Simulation summary

## In2CdSiAs4 in #121
r2SCAN+rVV10 results
second-order elastic constant C11: 94.8 GPa
second-order elastic constant C12: 49.4 GPa
second-order elastic constant C13: 52.4 GPa
second-order elastic constant C33: 86.4 GPa
second-order elastic constant C44: 42.6 GPa
second-order elastic constant C66: 40.0 GPa

## Nb3Sb2Te5 in #217
r²SCAN results
second-order elastic constant C11: 178 GPa
second-order elastic constant C12: 58.7 GPa
second-order elastic constant C44: 78.3 GPa

## AlFeY2O6 in #14
r2SCAN+U results
second-order elastic constant C46: -3.3 GPa

## Zn3Hf in #221
r²SCAN results
second-order elastic constant C11: 130 GPa
second-order elastic constant C12: 104 GPa
second-order elastic constant C44: 83.6 GPa

## RuTb2Ge2 in #12
r²SCAN results
second-order elastic constant C44: 54.9 GPa
second-order elastic constant C55: 46.7 GPa
second-order elastic constant C66: 70.1 GPa
second-order elastic constant C15: -9.0 GPa
second-order elastic constant C25: 0.8 GPa
second-order elastic constant C35: 11.5 GPa

## In4Zn2Y3 in #12
r²SCAN results
second-order elastic constant C46: 2.5 GPa

## Ta2TiO6 in #12
r2SCAN+U results
second-order elastic constant C11: 417 GPa
second-order elastic constant C12: 109 GPa
second-order elastic constant C13: 185 GPa
second-order elastic constant C22: 484 GPa
second-order elastic constant C23: 127 GPa
second-order elastic constant C33: 398 GPa

## Pt3B in #17
r²SCAN results
second-order elastic constant C11: 333 GPa
second-order elastic constant C12: 176 GPa
second-order elastic constant C13: 263 GPa
second-order elastic constant C22: 344 GPa
second-order elastic constant C23: 176 GPa
second-order elastic constant C33: 342 GPa

## In5CuPtBa in #44
r²SCAN results
second-order elastic constant C44: 30.3 GPa
second-order elastic constant C55: 26.2 GPa
second-order elastic constant C66: 41.8 GPa

## CaB2TeO6 in #148
r²SCAN results
second-order elastic constant C15: -7.3 GPa

## caesium hexafluorobromate in #148
r²SCAN results
second-order elastic constant C15: -0.6 GPa

## Cu4(NH3)(CN2)2 in #186
r²SCAN results
second-order elastic constant C11: 58.0 GPa
second-order elastic constant C12: 34.3 GPa
second-order elastic constant C13: 32.6 GPa
second-order elastic constant C33: 104 GPa
second-order elastic constant C44: 16.5 GPa